Computed values

compound; functional; remark; heat of reaction at 298 K (ΔH) [eV]
reaction Ti(N(CH3)2)3Cp(g) + Si2H6(g) → TiSi2(s) + CpH(g) + 3 CH3NCH2(g) + 4 H2(g); ωB97M-V with measured sublimation enthalpies and rev-vdW-DF2's formation energy of the solid; this method missed its lab check; 2.63